Computed values

a-GaZnO (Ga:Zn = 1:5), O atom (bonded to 4 Zn; 3.05 Å from the defect) at an O vacancy holding two H (charge +2; as one H on metal and a hydroxyl; the missing O was bonded to 4 Zn; nearest metals Zn at 1.9 Å, Zn at 1.9 Å, Zn at 2.3 Å, Zn at 2.9 Å and Zn at 3.1 Å) | DFT (r2SCAN) (remark: not checked against measurements; a learned potential made the glass; without the cell's charged background, about 0.2 eV higher per unit of positive charge; with the core hole its sign may differ) | initial-state O 1s binding-energy shift (relative to its element's mean in the defect-free film): 0.14 eV | initial-state O 1s binding-energy shift (relative to the same atom without the defect): 0.11 eV